Simulation summary

compound	system	functional	remark	result
the Σ61 (954)[-111] symmetric tilt grain boundary in bcc W	-	LAK + Landauer transport	the same calculation in r2SCAN missed its lab check	specific resistance 1.34 fΩ m²; mean electron reflection probability 49.4 %; Landauer conductance per area 0.3696 ×10¹⁵ S/m²
bcc Mo(110) / 7.2 N atoms per nm² / hcp Ru(0001) junction	layers listed bottom to top, 14:15 commensurate supercell, up to 1.4% strain, close-packed directions misaligned by 11° between successive crystals	LAK + Landauer transport	the same calculation in r2SCAN missed its lab check on sharp joins of pure metals; an idealized interface	specific resistance 1.25 fΩ m²; mean electron reflection probability (incident from the lower Mo) 55.8 %; mean electron reflection probability (incident from the upper Ru) 70.0 %; Landauer conductance per area 0.5029 ×10¹⁵ S/m²